| Formula | Space group | System | Functional | Remark | Formation energy [eV per atom] | experiment |
|---|---|---|---|---|---|---|
| TaTe3 | P21/m | - | r2SCAN+D3(BJ)-ATM+SOC | doubtful: it includes the strain energy of another functional's geometry | -0.34 | - |
| Ba3TiAl2O9 | No. 164 | - | WC | doubtful: it includes the strain energy of another functional's geometry | -2.93 | - |
| Hf6PtTe2 | No. 189 | - | OFR2 | doubtful: it includes the strain energy of another functional's geometry | -0.61 | - |
| ordered ZnSe0.5Te0.375S0.125 | No. 160 | - | SevenNet-0+D3(BJ) (machine-learned potential) | - | -0.56 | - |
| Li2UBr6 | No. 12 | - | N12 | doubtful: it includes the strain energy of another functional's geometry | -1.37 | - |
| CaYRhGa | Amm2 | - | DFT-PBEsol | - | -0.60 | - |
| ordered Hf0.5Ti0.5MnCu4Ga2 | No. 139 | - | DFT-r2SCAN | - | -0.20 | - |
| Ti4Bi3Sb | R3 | - | DFT-r2SCAN | - | -0.26 | - |
| Au4AgSn | No. 12 | - | DFT-HSE06 | doubtful: it includes the strain energy of another functional's geometry | -0.06 | - |
| aluminium arsenate | No. 65 | - | r2SCAN+rVV10 | - | -2.24 | AlAsO4 (P3121): formation enthalpy = -1431.1 kJ/mol (298.15 K) |
| ordered CaAl3.5Ga0.5 | No. 21 | - | optB88-vdW | doubtful: it includes the strain energy of another functional's geometry | -0.29 | - |
| RbAgO2 | No. 63 | - | DFT-PBEsol | - | -0.72 | - |
| CuSn4 | No. 125 | - | DFT (LDA) | - | 0.03 | - |
| Al12CoNi2 | No. 12 | - | DFT-r2SCAN | - | -0.18 | - |
| CaNi4Sb2 | No. 136 | - | DFT (LDA) | doubtful: it includes the strain energy of another functional's geometry | -0.30 | - |
| PtCo2Ru2Al5 | No. 12 | - | PET-OMat-S (machine-learned potential) | - | -0.48 | - |
| Bi8Te3 | R-3m | - | rVV10 | - | -0.11 | - |
| TaMo3Se8 | Pm | - | DFT-r2SCAN | doubtful: it includes the strain energy of another functional's geometry | -0.78 | - |
| TaMo2WSe8 | Pmm2 | - | rev-vdW-DF2 | - | -0.68 | - |
| Pt4Co3NiGa4 | No. 2 | - | DFT-HSE06 | doubtful: it includes the strain energy of another functional's geometry | -0.60 | - |
| Hf2ZrTaS8 | No. 12 | - | r2SCAN+D3(BJ) | - | -1.70 | - |
| NiC2N2SeS | No. 8 | - | DFT (LDA) | - | 0.25 | - |
| Cs2Bi2O5 | No. 1 | - | DFT-HSE06 | - | -1.15 | - |
| In2Sb4Te9 | No. 8 | two-dimensional crystal, 1 layer | r2SCAN+D4 | doubtful: it includes the strain energy of another functional's geometry | -0.16 | - |